Simulation summary

We ran r2SCAN meta-GGA on Co5InSe8 (C2/m) and found that its NN Co–Se separation is 2.33 Å and its NN In–Se separation is 3.29 Å.

When ordered SnI1.5Cl0.5 (C2/m, #12) is calculated with r2SCAN+rVV10, the NN Sn–Cl separation is 2.95 Å and the NN Sn–I separation is 3.07 Å.

We ran r2SCAN meta-GGA on Au1 Ba2 Si1 (Cmcm, #63) and found that its shortest Si–Si distance is 2.55 Å and its NN Ba–Au separation is 3.26 Å.

When Al1 Mo1 O6 Sb1 (P-31c, #163) is calculated with r2SCAN meta-GGA, the NN Al–O separation is 1.90 Å, the NN Sb–O separation is 1.99 Å and the NN Mo–O separation is 2.05 Å.

We ran r2SCAN+U on Fe1 Mg3 O4 (P21/m, #11) and found that its NN Fe–O separation is 2.05 Å and its NN Mg–O separation is 2.09 Å.

We ran r2SCAN+rVV10 on Br6 K2 Sn1 Tl1 (P21/c, #14) and found that its NN Sn–Br separation is 2.77 Å, its NN Tl–Br separation is 3.16 Å and its NN K–Br separation is 3.26 Å.

When P2 Pd13 (P-1, #2) is calculated with r2SCAN meta-GGA, the NN Pd–P separation is 2.21 Å and the shortest Pd–Pd distance is 2.73 Å.

When SrAu4Zn6 (P-6m2) is calculated with r2SCAN meta-GGA, the NN Au–Zn separation is 2.59 Å and the NN Sr–Au separation is 3.31 Å.

When Ru6 Sc1 Ti5 (Immm, #71) is calculated with r2SCAN meta-GGA, the NN Ti–Ru separation is 2.62 Å and the NN Sc–Ru separation is 2.70 Å.

We ran r2SCAN meta-GGA on Al16 Hf6 Os7 (Fm-3m, #225) and found that its NN Os–Al separation is 2.50 Å and its NN Hf–Al separation is 2.90 Å.

When SrGa6 (P4/mmm) is calculated with r2SCAN meta-GGA, the shortest Ga–Ga distance is 2.45 Å and the NN Sr–Ga separation is 3.32 Å.

We ran r2SCAN+rVV10 on Na4 P4 Ra3 (Immm, #71) and found that its shortest P–P distance is 2.29 Å, its NN Na–P separation is 2.92 Å and its NN Ra–P separation is 3.38 Å.